With PBE+D3(BJ), we obtain for a freestanding sheet of As2Si3O9 (space group P63/m) (1 layer) a directional harmonic mean hole mass ⟨1/mh*⟩⁻¹ of 7.944 mₑ.
Measurements on SnS2 (P-3m1) find a band gap of 2.1 eV (berndtite). Calculations on 2H-SnS2 with HSE06@PBE yield a calculated E_gap of 2.05 eV.
With DFT-PBEsol, we obtain for a (110)-oriented surface of rocksalt LaSe (6.4 Å film) a vacuum work function of 2.48 eV.
Calculations on a (110)-oriented surface of CsCl-type TaW (4.6 Å film) with WC (remark: doubtful: it includes the strain energy of another functional's geometry) yield a surface energy γ of 3.10 J m⁻².
Calculations on Ni4GeSi (space group Pmn21) with DFT-PBEsol yield an a-axis lattice constant of 3.740 Å, a lattice constant b of 4.998 Å and a cell parameter along the c axis of 7.087 Å.
Calculations on I substituting for Te (site 1 of 2) in Zn2SeTe (space group P2) (1 in 6) with DFT-PBEsol yield an a-axis lattice constant of 7.105 Å, a lattice constant b of 4.051 Å, a cell parameter along the c axis of 9.465 Å, an average bond length at the dopant site (4 nearest neighbors) of 2.948 Å and a relative change in mean atomic volume of 0.369 %.
With DFT-PBEsol, we obtain for a neutral Ge vacancy (site 1 of 2) in GeSi2N4 (space group Pm) (28-atom cell) a calculated largest gap near EF of 2.803 eV and a calculated occupied-unoccupied gap of 0.000 eV.
Calculations on P substituting for C in PbGeCSi (space group R3m) (25% P) with DFT-PBE yield an a-axis lattice constant of 3.967 Å, a cell parameter along the c axis of 19.39 Å, a d_avg (doped site to nearest atom) of 2.237 Å and a relative change in mean atomic volume of 7.503 %.
Calculations on a (11-20)-oriented surface of PbSnSSe (space group R3m) (8.5 Å film) with hybrid DFT (HSE06) yield an EA of 3.29 eV.
With MACE-MPA-0 (machine-learned potential), we obtain for B-site Ge (Ge_B) in calcite-type AlBO3 (1 in 8) a ΔE_sub of 4.00 eV.
With PET-OMat-S (machine-learned potential), we obtain for a (100)-oriented surface of Ru4Cu3Al3 (space group C2/m) (7.3 Å film) (remark: doubtful: the cells may differ in a second way, such as a distortion that only some of them made, so their differences needn't come from the stated change) a surface energy γ of 1.39 J m⁻².
Calculations on a freestanding sheet of Ga4TeSeS2 with hybrid DFT (HSE06) (remark: doubtful) yield a VBM depth below vacuum of 5.89 eV.
Calculations on Rb2Ag8Te3Se3 (space group Pmm2) with DFT-PBEsol yield a density of states within about 0.4 eV of the Fermi energy of 0.350 states/eV per atom.
With HSE06@PBE, we obtain for the (11-20) surface of LiNbS3 (space group R-3) (6.1 Å film) a calculated E_gap of 2.05 eV.
With DFT-PBE, we obtain for a (10-10)-oriented surface of TaNbC2 (space group R-3m) (4.6 Å film) a vacuum work function of 4.39 eV.
With SevenNet-0+D3(BJ) (machine-learned potential), we obtain for a neutral missing O atom (V_O) (4-fold site) in ScTaO4 (space group C2/c) (24-atom cell, from the pure elements) a ΔEf of 6.34 eV.